Simulation summary

Crystal & Space group & System & Functional & Theoretical largest eigenvalue gap in the neighborhood of the Fermi level [eV] & Theoretical energy gap between occupied and unoccupied states [eV] & net spin magnetisation per cell [Bohr magnetons] & Maximum atom-resolved spin moment [Bohr magnetons] \\
\hline
K$_{5}$PdO$_{2}$I & P4/mmm, #123 & neutral point defect V$_{I}$, 36-atom supercell & PBE0 & 1.470 & 1.470 & 1 & 0.025 \\